Simulation summary

ordered SnZr₀.₅Hf₀.₅O₃ in P4/mmm | PBE | theoretical minimum direct band gap: 1.785 eV
SnWO₅ in Pm | PBEsol | a-axis lattice constant: 3.795 Å | cell parameter along the b axis: 3.777 Å | c lattice constant: 6.730 Å | density: 6.650 g/cm³ | mean NN distance: 1.897 Å | conventional unit-cell parameter β: 98.04 degrees
TiCl2Br2 in Cmmm | PBE+D3(BJ) | theoretical minimum direct band gap: 0.475 eV
GeC in P3m1 | r²SCAN | lowest ω_opt(Γ) (< 0 if imaginary): 59.17 1/cm | mean clamped-ion dielectric constant: 7.586 | n_∞ (orientational average): 2.754 | birefringence n_∥ − n_⊥ relative to the optic axis: 0.035
Ba₃Ti₂O₇ in Fmm2, (001) biaxial strain, ε = +2% | r2SCAN+rVV10 (remark: doubtful) | reciprocal of the direction-averaged inverse hole effective mass: 1.504 m_0
Na₃GaF₆ in Fm-3m, lattice parameters set to Na₃InF₆ values | r²SCAN (remark: doubtful) | reciprocal of the direction-averaged inverse hole effective mass: 4.064 m_0
ScInGa₂O₆ in R3 | MACE-MPA-0 (machine-learned potential) | atomic volume: 11 Å³ per atom
YAl2 in Fd-3m | PBE | bulk modulus B_0: 80 GPa; vs experiment: bulk modulus 80 GPa